Simulation summary

Within HSE06, tetragonal B2 C2 Ca1 (#140) is found to have a magnetic moment per atom of 0.0 μB per atom.
rhombohedral Rb1 Se2 Sm1 (#166) (carriers: both) was studied in a model fitted to full electron-phonon transport (PBEsol, on bands fitted to HSE06's), where its optimal orientation-averaged n-type S²σ from a model fitted to full e-ph matrix elements equals 8.8 μW/(cm K²) and its peak directionally averaged thermoelectric power factor for holes, predicted by a model fit to full matrix elements equals 5.2 μW/(cm K²).
orthorhombic Ga1 Li2 (#63) was studied in r2SCAN, where its magnetic moment per atom equals 0.0 μB per atom.
Within r²SCAN, averaged at 300 K, cubic Ba2 Ga1 O6 Sb1 (#225) is found to have an average effective mass of holes of 1.90 m_0.
Within r²SCAN+rVV10, orthorhombic Ac1 Ge1 Sb1 (#63) is found to have a theoretical density of 7.95 g cm⁻³, an energy above the convex hull of competing phases of 105 meV per atom, a cohesive energy of 4.46 eV per atom and an electronic density of states at the Fermi level N(E_F) of 0.27 per eV per atom.
Within r²SCAN, of the electrons alone, at long wavelengths, orthorhombic Be1 Br3 Rb1 (#71) is found to have a birefringence of 0.040 and a RI of 1.684.
Within r²SCAN+rVV10, orthorhombic Be1 Br3 K1 (#71) is found to have an average volume per atom of 29 Å3/atom.
monoclinic Hg3 S3 Se1 Tl2 (#9) (no spin) was studied in r²SCAN+rVV10, where its average volume per atom equals 26 Å3/atom.
Within r²SCAN+rVV10, Ba3SiS (Pnma) is found to have an average volume per atom of 39 Å3/atom.
Within Boltzmann equation in PET-MAD (on a structure that the potential relaxed and DFT didn't), tetragonal C1 N2 Zn1 (#119) (temperature: 300) is found to have a Tr(κ_L)/3 at 300 K (BTE, ML interatomic potential) of 7.60 W/(m K), a BTE-calculated κ_latt in the direction of easiest heat flow at 300 K (ML interatomic potential) of 8.60 W/(m K), a lattice thermal conductivity along the least conductive direction at 300 K (BTE, machine-learned potential) of 5.50 W/(m K), a ratio of largest to smallest principal lattice thermal conductivity at 300 K from the phonon Boltzmann equation with a machine-learnt potential of 1.58, an average lattice thermal conductivity without isotope scattering at 300 K from the Boltzmann transport equation with a machine-learned interatomic potential of 7.70 W/(m K) and an average fractional linewidth Γ/ω at T = 300 K from the phonon BTE with an ML potential of 4.1 %.
trigonal Br6 Ca2 Hg1 (#162) (gap: HSE06, wavelength: 589, thickness: 500) was studied in an independent-particle absorption spectrum (PBE, shifted to HSE06's gap), where its calculated energy of the absorption threshold above the fundamental gap equals 0.12 eV, its polarization anisotropy of the absorption onset equals 0.31 eV, its optical absorption coefficient α at 589 nm equals 0.00 per μm and its theoretical maximum solar cell efficiency for a film 500 nm thick equals 7.6 %.
tetragonal Br2 Cu2 O4 Sr3 (#139) was studied in r2SCAN, where its photon-energy span of the optically clear window above the lowest-lying plasmon mode equals 0.00 eV, its hyperbolic bandwidth equals 1.14 eV, its C*_ab equals 7, its CIELAB lightness equals 36, its colour coordinate a* equals 0.00 and its CIELAB yellow-blue coordinate b* equals 7.
Within r2SCAN, trigonal Ce1 Ir1 Sb1 (#156) is found to have a magnetic moment per atom of 0.0 μB per atom.
Within PBE, Mg6NiSi2 (P-62m) is found to have a ΔE_f of -0.1 eV per atom.
Within r2SCAN, rhombohedral Ga1 Zn8 (#166) is found to have a ΔE_f of 0.0 eV per atom.
tetragonal Hg1 Mg1 Pd2 (#123) was studied in PBEsol, where its 300 K nanowire resistivity for a square cross section 8 nm on a side equals 15.2 μΩ·cm.
Within r2SCAN, B2 ScCd (#221) is found to have a ΔE_f of -0.3 eV per atom.
tetragonal As1 Cu2 Ge1 Sr1 (#107) was studied in anisotropic Eliashberg theory in PBEsol, where its superconducting transition temperature from anisotropic Eliashberg theory equals 0.0 K.
rhombohedral In1 Pb1 (#166) was studied in linear response in PBEsol, with spin-orbit coupling, where its EPC constant λ calculated with SOC equals 1.42.
Within r²SCAN+rVV10, hexagonal Cl1 Ga1 Te1 (#186) is found to have a calculated energy gap of 2.0 eV.
cubic Be2 Cu1 Pd1 (#225) was studied in PBEsol with the coupling to phonons, where its linear specific heat coefficient equals 4.20 mJ/(mol K²).
Within PBEsol, ZrAl2B4 (Immm) is found to have a theoretical density of 4.48 g cm⁻³ and an electronic density of states at the Fermi level N(E_F) of 0.23 per eV per atom.
cubic As4 Cu1 Sn3 (#215) was studied in r²SCAN+rVV10, where its ΔE_f equals 0.0 eV per atom.
Within r2SCAN, tetragonal B2 Li3 (#141) is found to have a magnetic moment per atom of 0.0 μB per atom.